Q: What does ωB97X-D3(BJ) give for the transition state of the gas-phase reaction Hf(CH3)2Cp2 + cyclo[OSiH2OSiH2] → Hf(OSiH2OSiH2CH3)(CH3)Cp2 (singlet path; second reactant: a molecular model of a siloxane ring of two Si; surface modeled: silica)?
A: The Hf-C distance (breaking bond) is 2.45 Å, the Hf-C Mayer bond order (breaking bond) is 0.74, the Si-O distance (breaking bond) is 1.70 Å, the Si-O Mayer bond order (breaking bond) is 0.87, the Hf-O distance (forming bond) is 2.26 Å and the Hf-O Mayer bond order (forming bond) is 0.27.

Q: What does ωB97X-D3(BJ) give for the gas-phase reaction Hf(CH3)2Cp2 + SiH(OSiH3)3 → Hf(Si(OSiH3)3)(CH3)Cp2 + CH4 (second reactant: a molecular model of a hydride; surface modeled: silica)?
A: The Hf-C distance (reacting bond in the first reactant) is 2.25 Å, the Hf-C Mayer bond order (reacting bond in the first reactant) is 1.07, the Hirshfeld charge on the Hf in the first reactant is 0.53 e, the H-Si distance (reacting bond in the second reactant) is 1.47 Å and the H-Si Mayer bond order (reacting bond in the second reactant) is 0.97.